## monoclinic HfO<sub>2</sub>, N<sub>O</sub> defect, charge 0, spin 1/2, on the O site with 3 Hf at a mean 2.08 Å, about C1 symmetry, nucleus: Hf with 6 O at 2.05 to 2.27 Å and 1 N at 2.11 Å, 2.11 Å from the atom with the most spin
r2SCAN on HSE06 geometries results
remark: this charge is never the stable one
N↑ − N↓ in the atom's Voronoi cell: 0.003 electrons

## diamond cubic Si [Fd-3m], Zn on Si's site next to interstitial C, charge -1, spin 1/2, about C2v symmetry, nucleus: Si with 4 Si at 2.36 to 2.37 Å, 4.99 Å from the atom with the most spin, mean of 4 alike
HSE06 hybrid DFT results
remark: a lower, rearranged state exists
N↑ − N↓ in the atom's Voronoi cell: 0.002 electrons
s-orbital spin population in the atom's PAW sphere: 0.001 electrons

## 4H-CSi, (O<sub>C</sub>–V<sub>Si</sub>) defect complex, 4H polytype, charge +1, spin 3/2, on the hexagonal site of C and the quasi-cubic site of Si, about Cs symmetry, nucleus: Si with 4 C at 1.85 to 1.89 Å, 1.85 Å from the atom with the most spin, mean of 4 alike
HSE06 hybrid DFT results
remark: a state with opposed spins is lower; not HSE06's ground state
N↑ − N↓ in the atom's Voronoi cell: 0.013 electrons
s-orbital spin population in the atom's PAW sphere: -0.004 electrons
integrated p spin density inside the atomic PAW sphere: -0.009 electrons
d-projected spin magnetization within the atom's PAW sphere: 0.013 electrons

## beta-N<sub>4</sub>Si<sub>3</sub>, (Si<sub>N</sub>–H<sub>i</sub>) defect complex, charge +1, spin 1/2, on the N site with 3 Si at a mean 1.74 Å, about Cs symmetry, nucleus: Si with 4 N at 1.68 to 1.97 Å and 1 Si at 2.36 Å, 2.36 Å from the atom with the most spin
PBEsol on HSE06 geometries results
remark: this charge is never the stable one
N↑ − N↓ in the atom's Voronoi cell: 0.118 electrons

## rutile O<sub>2</sub>Ti, (Al<sub>Ti</sub>–V<sub>O</sub>) defect complex, charge 0, spin 1/2, about C1 symmetry, nucleus: Ti with 6 O at 1.99 to 2.08 Å, with the most spin
HSE06 hybrid DFT results
N↑ − N↓ in the atom's Voronoi cell: 0.715 electrons
s-orbital spin population in the atom's PAW sphere: 0.006 electrons
integrated p spin density inside the atomic PAW sphere: 0.006 electrons
d-projected spin magnetization within the atom's PAW sphere: 0.697 electrons

## tetragonal rutile O<sub>2</sub>Sn, (Al<sub>Sn</sub>–V<sub>O</sub>) defect complex, charge +2, spin 1/2, about Cs symmetry, nucleus: Sn with 6 O at 2.02 to 2.26 Å, 2.26 Å from the atom with the most spin
r2SCAN on HSE06 geometries results
N↑ − N↓ in the atom's Voronoi cell: -0.006 electrons

## α-quartz SiO2 [P3221], C on O's site next to C on Si's site, charge +1, spin 1/2, about C1 symmetry, nucleus: Si with 4 O at 1.59 to 1.70 Å, 4.01 Å from the atom with the most spin
PBEsol on HSE06 geometries results
N↑ − N↓ in the atom's Voronoi cell: 0.004 electrons